{"formula": "amorphous In-Ga-Zn-O (In:Ga:Zn = 2:1:2)", "case": "In atom (with a share of the trapped electrons; neighbours O at 2.15, 2.19, 2.20 and 2.57 Å; nearest metal In at 2.93 Å; 1.46 Å from the defect) at an O vacancy (charge 0; the missing O was bonded to 2 In and 1 Ga; nearest metals In at 1.5 Å, In at 2.0 Å, Ga at 2.1 Å, Ga at 3.2 Å and Zn at 3.4 Å)", "xc": "DFT-r2SCAN", "remark": "a learned potential made the glass", "s-electron gain inside the atomic sphere vs. the same atom with no defect": 0.13}